Calculated properties

the Rb-Cd-Sn compound Rb₃CdSn₄ [#59] was studied in r2SCAN, where its Rb 4p electron count per atom (filled states) equals 6.0, its EF-referenced center of mass of the occupied Rb 4p partial DOS equals -13.25 eV, its Cd 4d electron count per atom (filled states) equals 10, its EF-referenced center of mass of the occupied Cd 4d partial DOS equals -9.66 eV, its Sn 5s electron count per atom (filled states) equals 1.7 and its EF-referenced center of mass of the occupied Sn 5s partial DOS equals -7.26 eV.